Computed values

Q: What does B3LYP-D4/C-PCM with no outer waters give for [ReO3(C4H5O6)(H2O)] in aqueous solution (distorted octahedral, singlet, ligand bound by 1 alcohol O and 1 carboxyl O, protonated at alcohol O and carboxyl O ×2; ligand, in any protonation state: L-tartrate)?
A: The internuclear distance between the most positively charged H and the O bonded to it is 0.979 Å, the ZPE correction is 368.4 kJ mol⁻¹ and the CN of Re is 6.

Task: estimate the B3LYP-D4/C-PCM with no outer waters result for [Mn(C2H6O7P2)(H2O)4]+ (solvent: water) (octahedral, quintet, ligand bound by 2 phosphoryl O, protonated at alcohol O and phosphoryl O ×2; ligand, in any protonation state: 1-hydroxyethane-1,1-diphosphonate).
Answer: internuclear distance between the most positively charged H and the O bonded to it 0.974 Å, ZPE correction 546.5 kJ mol⁻¹ and CN of Mn 6

Task: estimate the B3LYP-D4/C-PCM with no outer waters result for [WO2F(OH)3]3- in aqueous media (distorted octahedral, doublet).
Answer: internuclear distance between the most positively charged H and the O bonded to it 0.968 Å, ZPE correction 116.2 kJ mol⁻¹ and CN of W 6

Q: What does B3LYP-D4/C-PCM with no outer waters give for [Co(H2PO4)2(H2O)4]+ (solvent: water) (octahedral, singlet, ligand bound by 2 phosphoryl O, protonated at phosphoryl O ×4; ligand, in any protonation state: phosphate)?
A: The internuclear distance between the most positively charged H and the O bonded to it is 0.975 Å, the ZPE correction is 483.9 kJ mol⁻¹ and the CN of Co is 6.

Q: What does B3LYP-D4/C-PCM with no outer waters give for aqueous [TiO(C6H5O)(OH)3]²⁻ (distorted square pyramidal, singlet, ligand bound by 1 phenolic O; ligand, in any protonation state: phenolate)?
A: The internuclear distance between the most positively charged H and the O bonded to it is 0.968 Å, the ZPE correction is 351.2 kJ mol⁻¹ and the CN of Ti is 5.

Q: What does B3LYP-D4/C-PCM with no outer waters give for aqueous [Co(C7H5O2)(H2O)5]⁺ (octahedral, quartet, ligand bound by 1 carboxyl O; ligand, in any protonation state: benzoate)?
A: The internuclear distance between the most positively charged H and the O bonded to it is 0.971 Å, the ZPE correction is 598.4 kJ mol⁻¹ and the CN of Co is 6.

Q: What does B3LYP-D4/C-PCM with no outer waters give for aqueous [Cu(C6H18N4)(H2O)]²⁺ (square pyramidal, doublet, ligand bound by 4 amine N; ligand, in any protonation state: triethylenetetramine)?
A: The internuclear distance between the most positively charged H and the O bonded to it is 0.970 Å, the ZPE correction is 763.2 kJ mol⁻¹ and the CN of Cu is 5.

Task: estimate the B3LYP-D4/C-PCM with no outer waters result for [WO(C4H4O6)(OH)(H2O)] in aqueous solution (distorted square pyramidal, doublet, ligand bound by 1 alcohol O and 1 carboxyl O, protonated at alcohol O and carboxyl O; ligand, in any protonation state: L-tartrate).
Answer: internuclear distance between the most positively charged H and the O bonded to it 0.974 Å, ZPE correction 354.2 kJ mol⁻¹ and CN of W 5